Simulation summary

| Formula | Symmetry | System | Theory | Remark | Result |
|---|---|---|---|---|---|
| Ta3CdP2S2 | P-62m | - | r2SCAN | - | theoretical density 8.90 g/cm³; decomposition energy (negative if stable) 16 meV atom⁻¹; E_coh per atom 5.68 eV/atom; total DOS at the Fermi energy 0.22 per eV per atom |
| Bi₄SeS₂ | R3̄m, no. 166 | - | r2SCAN+rVV10 | - | incompressibility 39 GPa |
| Pd5InAl2 | Pbam | - | r2SCAN+rVV10 | - | theoretical density 9.67 g/cm³; decomposition energy (negative if stable) 60 meV atom⁻¹; E_coh per atom 4.75 eV/atom; total DOS at the Fermi energy 0.38 per eV per atom |
| ScOs3Be2Al6 | P6/mmm | - | r2SCAN | - | theoretical density 7.83 g/cm³; E_coh per atom 5.20 eV/atom; total DOS at the Fermi energy 0.27 per eV per atom |
| Bi₃K₄SbO₁₂ | P1̄, no. 2 | (1 1 1) surface plane | r2SCAN | - | E_surf 0.3 J m-2 |
| LiAl5Te4 | I-4 | - | r2SCAN+rVV10 | - | formation energy from the elements -0.4 eV/atom |
| Ni₄CaO₈ | P6₃/mmc, no. 194 | - | r2SCAN+U+rVV10 | - | calculated energy band gap 0.5 eV |
| AuPdSc₂ | Fm3̄m, no. 225 | - | r2SCAN | - | G 34 GPa; modulus of elasticity 93 GPa |
| NiAs-type BiPt | - | (112̄0) surface plane | r2SCAN | on (11−20), with the saddle 0.03 eV below the gas | r²SCAN barrier height E_b for dissociative chemisorption of gaseous H₂S 0.00 eV |
| Ni₃N | P6₃22, no. 182 | (202̄1) surface plane, spin polarisation off | r2SCAN | - | E_surf 1.8 J m-2 |
| Sn₃ScAg₄Te₈ | R3̄m, no. 166 | - | r2SCAN | - | formation energy from the elements -0.4 eV/atom |
| Co₂Ni₃BaO₁₀ | C2/m, no. 12 | - | r2SCAN+U+rVV10 | - | G 45 GPa; modulus of elasticity 116 GPa |